DFT results

[r2SCAN with HSE06 band edges] tetragonal PbTiO3 [P4mm], interstitial Pd, in the growth that favours it most, with chemical potentials relative to the elements of 0 eV for Pd (remark: a lower state may be missing; not checked against measurements): energy of formation for net charge +2 with the electron chemical potential at the VBM = -0.59 eV, energy of formation for net charge +1 with the electron chemical potential at the VBM = 1.40 eV, energy of formation for net charge 0 with the electron chemical potential at the VBM = 3.42 eV, formation energy with the Fermi level at midgap = 2.46 eV
[RPBE on rescaled r2SCAN geometries] CoSi [P213], N trapped at a vacancy of Si (remark: not checked against measurements): base-10 logarithm of the number of vacancies per host atom needed to bind half of the nitrogen atoms at 100 °C = -22.5, base-10 logarithm of the number of vacancies per host atom needed to bind half of the nitrogen atoms at 400 °C = -12.5, base-10 logarithm of the number of vacancies per host atom needed to bind half of the nitrogen atoms at 800 °C = -7.9
[ωB97M-V//r2SCAN+rVV10] SiMe3Cl adsorbed on bare α-Al2O3(1-102), not dissociated, surface concentration 0.82E14 cm-2 (remark: not checked against measurements; at best metastable, as a reacted form is lower in r2SCAN+rVV10): ΔE_ads (negative means binding) = -0.99 eV
[r2SCAN ΔSCF on r2SCAN+rVV10 geometries] a-InGaZnO4 with OH coverage of 6.9 nm⁻², N atom (in C8H19N2OW; bonded to C and W) of the adsorbed product of the step O-W(NtBu)2(NMe2)* + H2O → O-W(NtBu)2(OH)* + HNMe2 (earlier: W(NtBu)2(NMe2)2 binds at O-H and loses NMe2 as HNMe2), surface coverage 0.86 nm⁻² (remark: its lab check passed, but had no case like this; one small patch, and a learned potential made the glass; the surface is metastable, as it has a lower form; the product may have lower forms): N 1s binding energy (referenced to the vacuum level of the adsorbate-free surface, calibrated to one measured line) = 402.37 eV